Crystal; Symmetry; Case; Functional; Result
WMo₂S₆; Cm; two-dimensional structure, 1 ML; r2SCAN+D3(BJ); electron effective mass m* 0.39 m0
RuNbO₄; P4̄2₁m; substitutional Se impurity at the O site (next to 1 Nb and 2 Ru), on 1 of 16 sublattice sites; DFT (r2SCAN); density of states N(E) averaged over approximately EF ± 0.4 eV 0.334 states/eV per atom
Co2NiAl; R3m; (11-20) surface, 3.8 Å film; DFT (r2SCAN); "density of states N(E) averaged over approximately EF ± 0.2 eV 0.808 states/eV per atom; spin polarisation near the Fermi level -40.42 %; largest on-site spin moment 2.089 μ_B"
ordered Ba₀.₅Sr₀.₅CaCuN; Amm2; -; hybrid DFT (HSE06); theoretical electronic band gap 0.0 eV